When polar orthorhombic (Pca21) HfO2 with Mg on 3.12% of the cation sites and compensating vacancies on 1.56% of the O sites ((001) film at 0% biaxial strain, one quasi-random Hf31MgO63 cell) is calculated with r2SCAN+rVV10, the effective coordination number of Mg is 5.6, the mean bond length of Mg is 2.106 Å, the effective coordination number of Hf is 6.7, the mean bond length of Hf is 2.128 Å, the effective coordination number of O is 3.4 and the mean bond length of O is 2.127 Å.